r2SCAN predicts that Co2NiSi6 (P-3m1) has an E_f of -0.43 eV/atom.